When the reaction Cl* + H* → HCl(g) (recombinative desorption) at neighbouring atoms of two dimers in one row (Si-Cl and Si-H) on otherwise clean Si(001)-2×1, strained by +3.0% in its plane (2.51 nm² cell) is calculated with rev-vdW-DF2//r2SCAN+rVV10 (remark: r2SCAN+rVV10 missed its lab check on barriers; a bare dimer is flat rather than buckled in some state; a lower path may exist; on this stretched face a flat dimer may be lower; the saddle may be that of another motion), the activation barrier is 2.19 eV, the reverse barrier (from the adsorbed products) is 0.05 eV and the overall barrier (largest rise from any state to a later one, desorption included) is 2.58 eV.
When the reaction Hf-O-H* + SiCl4 → Hf-O-SiCl3* + HCl (next cycle's ligand exchange; following O-H* + HfCl4 → O-HfCl3* + HCl and then O-HfCl3* + H2O → O-HfCl2(OH)* + HCl and then O-HfCl2(OH)* + H2O → O-HfCl(OH)2* + HCl and then O-HfCl(OH)2* + H2O → O-Hf(OH)3* + HCl; the grafted Hf is bonded to one O and one OH of the surface) on α-cristobalite SiO2(101) with 4.9 single silanols per nm² (1.63 nm² cell) is calculated with rev-vdW-DF2//r2SCAN+rVV10 (remark: r2SCAN+rVV10 missed its lab check on barriers), the activation barrier (from an intermediate) is 0.94 eV, the transition-state energy (relative to the separated reactants) is -0.11 eV, the reverse barrier (from an intermediate) is 1.03 eV and the overall barrier (largest rise from any state to a later one, desorption included) is 0.94 eV.
When the reaction B2H6(g) → BH3* + BH3(g) (dissociative adsorption) at the two atoms of one dimer (bare Ge and bare Ge) on H-terminated Si(001)-(2×1) with one monolayer of Ge on top, bare only at the reaction site (cell cross-section 2.36 nm² parallel to the surface) is calculated with ωB97M-V//r2SCAN+rVV10 (remark: r2SCAN+rVV10 missed its lab check on barriers; the products lie above the transition state; the saddle covers only part of the step), the activation barrier (from the adsorbed state) is 0.66 eV, the transition-state energy (relative to the separated reactants) is 0.23 eV and the overall barrier (largest rise from any state to a later one, desorption included) is 0.82 eV.
When the reaction O-H* + SiMe2Cl2 → O-SiMe2Cl* + HCl (SiMe2Cl2 = dichlorodimethylsilane) on amorphous Al2O3 with 7.2 OH per nm² (1.11 nm² cell) is calculated with ωB97M-V//r2SCAN+rVV10 (remark: r2SCAN+rVV10 missed its lab check on barriers; one patch of a glass that a learned potential made; the slab has a lower form), the activation barrier (from the adsorbed state) is -0.01 eV and the transition-state energy (relative to the separated reactants) is -0.95 eV.
When the ligand transfer F* + BCl3 → Cl* + BFCl2, which hands Cl to a top Al atom (originally bonded to 5 F) on surface site with coordination number 5 on α-AlF3(01-12) (simulation cell with a 1.92 nm² cross-section parallel to the surface) is calculated with rev-vdW-DF2//r2SCAN+rVV10 (remark: r2SCAN+rVV10 missed its lab check on barriers; a lower path may exist; the saddle may be that of another motion), the activation barrier (from the adsorbed state) is 0.46 eV, the transition-state energy (relative to the separated reactants) is -0.35 eV and the reverse barrier (from the adsorbed products) is -0.01 eV.
When the etch step (*N)2SnF2 + HCl(g) → (*N)SnClF2 + *NH (HCl breaking the Sn-N back bond; once the site has reacted with 1 HF; Sn in place of the reacting Si atom; the site also has a dative bond to *NH2) on β-Si3N4(0001) with a mixed termination of 6.0 NH2 nm⁻² and 6.0 NH nm⁻² (computational cell spanning 1.50 nm² in the surface plane) is calculated with RPBE//r2SCAN+rVV10 (remark: r2SCAN+rVV10 missed its lab check on barriers; a higher saddle may lie on the way; a lower adsorbed state, with the proton already passed, may exist; a proton is already shared or passed in the adsorbed state), the activation barrier (from the adsorbed state) is 3.50 eV.
When the reaction MoCl5 → MoCl4* + Cl* (dissociative adsorption) on bare Co(0001) (0.84 nm² cell) is calculated with rev-vdW-DF2//r2SCAN+rVV10 (remark: r2SCAN+rVV10 missed its lab check on barriers; a higher saddle may lie on the way; a lower path may exist; its electronic state is in doubt; the saddle covers only a later part of the step; the saddle may be that of another motion), the activation barrier (from the start of the path) is 0.03 eV, the transition-state energy (relative to the separated reactants) is -4.04 eV, the reverse barrier is 0.28 eV and the overall barrier (largest rise from any state to a later one) is 0.03 eV.
We ran ωB97M-V//r2SCAN+rVV10 with a CCSD(T) cluster correction on the reaction SiH2Cl2(g) + H* → SiHCl2* + H2(g) (exchange with a surface group; the two bonds swap partners) at a surface Ge atom on hydrogen-covered germanium (001) 2×1 surface (cell cross-section 2.56 nm² parallel to the surface) (remark: not checked against measurements; a lower path may exist) and found that its activation barrier (from the adsorbed state) is 2.51 eV, its transition-state energy (relative to the separated reactants) is 2.18 eV, its reverse barrier (from the adsorbed products) is 2.73 eV and its overall barrier (largest rise from any state to a later one, desorption included) is 2.51 eV.
When the reaction [C5H7O2]* + Ru(PhEt)(Et-chd) → [C5H7O2]Ru(PhEt)* + Et-chd (Ru(PhEt)(Et-chd) = (1-ethyl-1,4-cyclohexadiene)(ethylbenzene)ruthenium) at a full inhibitor layer of acetylacetone (enol) (bound by Hacac → C5H7O2* + ½ H2; 3.4 per nm²), less one molecule per cell, on bare TiN(100) (1.78 nm² cell) is calculated with optB88-vdW//r2SCAN+rVV10 (remark: not checked against measurements; a higher saddle may lie on the way; from a constrained structure, not a true saddle; its electronic state is in doubt), the activation barrier (from the adsorbed state) is 2.25 eV.
When the reaction Si-Si + H2 → Si-H + H-Si of one molecule with one Si-Si bond in amorphous SiC:H with a hydrogen content of 42 at.% (simulation cell Si40C44H60) (at one representative 2.41 Å bond, attacked Si coordinated to 3 C and 1 Si, leaving Si coordinated to 3 C and 1 Si at 100°, 104° and 118° to that bond) is calculated with r2SCAN on r2SCAN+rVV10 geometries (remark: barely checked against measurements; the glass is a bond-switching model; other bonds change too; probably about 0.2 eV too low, to judge by coupled cluster on molecules; the highest of 4 saddles; the molecule is no longer intact at the start; the search may have missed a lower form), the activation barrier (from the molecule's lowest state beside the bond) is 2.19 eV.
We ran rev-vdW-DF2 on r2SCAN+rVV10 geometries on the reaction Si-N + NH3 → Si-NH2 + H-N of one molecule with one Si-N bond in amorphous Hf2Si2O5N2 (mean over 3 typical bonds) (remark: barely checked against measurements; a learned potential made the glass; probably about 0.2 eV too low, to judge by coupled cluster on molecules; the search is unsure in glasses with a metal; at some sites the attacked bond doesn't fully break; at some sites a higher saddle may lie on the way; at some sites it includes the molecule's move from another atom, where it may react more easily) and found that its activation barrier (from the molecule's lowest state beside the bond) is 2.96 eV.
When the etch step *Hf + *OH + HF(g) + NH3(g) → *Hf-F + H2O(g) + NH3(g) (HF turning OH into H2O, with NH3 as the proton's relay) on hydroxylated monoclinic HfO2(-111) slab with surface densities of 2.3 terminal OH, 2.3 bridging OH and 2.3 H2O per nm² (simulation cell with a 1.31 nm² cross-section parallel to the surface) is calculated with rev-vdW-DF2//r2SCAN+rVV10 (remark: not checked against measurements; a higher saddle may lie on the way; the saddle covers only a later part of the step), the activation barrier (from the start of the path) is 0.10 eV and the transition-state energy (relative to the separated reactants) is -1.87 eV.
We ran rev-vdW-DF2//r2SCAN+rVV10 on the reaction MoCl5 → MoCl4* + Cl* on Cu2O(100) with 5.6 bridging OH/nm² (model of native copper oxide) (cell footprint 1.43 nm²) (remark: r2SCAN+rVV10 missed its lab check on barriers; a lower path may exist; a spin crossing wasn't calculated; an electron probably moves on adsorption; includes a rearrangement of the surface) and found that its activation barrier (from the adsorbed state) is 0.45 eV.
We ran rev-vdW-DF2//r2SCAN+rVV10 on the etch step NF3(g) → F (on 1 Ti) + NF2 (on 1 Ti) (NF3 breaking its N-F bond) on clean TiC(100) slab (simulation cell with a 1.21 nm² cross-section parallel to the surface) (remark: not checked against measurements; a structure isn't fully relaxed; the path was followed in a higher electronic state) and found that its activation barrier (from the adsorbed state) is 0.14 eV, its transition-state energy (relative to the separated reactants) is -0.17 eV, its reverse barrier is 1.75 eV and its overall barrier (largest rise from any state to a later one) is 0.14 eV.
We ran rev-vdW-DF2//r2SCAN+rVV10 on the reaction O-H* + HfCp(OMe)3 → O-Hf(C5H5)(OMe)2* + MeOH (HfCp(OMe)3 = (cyclopentadienyl)trimethoxohafnium) on native oxide of molybdenum, modeled as amorphous MoO3 with 4.1 OH per nm² (cell footprint 1.46 nm²) (remark: r2SCAN+rVV10 missed its lab check on barriers; from a constrained structure, not a true saddle; includes a rearrangement of the surface; one patch of a glass that a learned potential made) and found that its activation barrier (from the adsorbed state) is 0.91 eV.
When the reaction BH3 → BH2* + H* (dissociative adsorption) on bare W(110) facet (cell cross-section 1.13 nm² parallel to the surface) is calculated with r2SCAN+rVV10 (remark: this method missed its lab check on barriers), the activation barrier (from the adsorbed state) is 0.33 eV, the transition-state energy (relative to the separated reactants) is -3.11 eV and the reverse barrier is 0.42 eV.